First-principles data

Q: What does DFT (PBEsol) give for the (110) face of niobium tungsten carbide NbWC₂ (P4/mmm, No. 123) (film thickness 6.6 Å)?
A: The mean NN distance is 2.122 Å, the distance between the top and bottom atomic planes of the slab is 4.565 Å and the minimum distance between any two atoms is 2.022 Å.

Q: What does PBE+D3(BJ) give for a 2D sheet of NbSTe (R3m, No. 160) (3 ML) (remark: doubtful)?
A: The work function Φ is 4.89 eV.

Task: estimate the PBE+D3(BJ) result for a 2D sheet of tantalum niobium molybdenum oxide TaNbMo₂O₁₁ (R3m, No. 160) (layer number N = 1).
Answer: cleavage energy E_cl 0.47 J/m2

Task: estimate the BLYP result for the molybdenum chromium nitride Mo₃CrN₄ (P-3m1, No. 164).
Answer: DOS near E_F (about ±0.4 eV) 0.514 states/eV per atom